Simulation summary

fcc elemental antimony (Fm-3m) by HSE06 hybrid DFT → near-Fermi-level density of states (DOS, window half-width ≈ 0.2 eV) 0.602 states/eV per atom, average Fermi velocity 16.16 10⁵ m/s
SnLa4AsTe2 (P2/m), on the lattice of La4GeAsTe2 by r2SCAN meta-GGA → near-Fermi-level density of states (DOS, window half-width ≈ 0.2 eV) 0.323 states/eV per atom